When hexagonal Au₂Sr₂SbAs (space group P-6m2, No. 187) is calculated with r2SCAN+rVV10 (remark: metallic, and in good metals electrons carry most of the heat), the Pugh's ratio B/G is 1.81, the P-wave velocity VP is 3.62 km s⁻¹, the transverse sound velocity is 2.04 km s⁻¹, the average acoustic velocity is 2.27 km s⁻¹, the Debye temperature θD is 228 K and the minimum lattice thermal conductivity is 0.49 W/mK.

We ran r2SCAN on K4Sn9 (space group P21/c) and found that its avg. Bader vol. (K) is 25.8 Å³ and its avg. Bader vol. (Sn) is 44.1 Å³.

We ran HSE06 on Li5AlS4 (space group Pmmn) and found that its calculated energy gap is 4.70 eV.

When Ti3P-type Ta₃Si is calculated with r2SCAN, the average Ta Bader charge is 0.53 e and the average Si Bader charge is -1.58 e.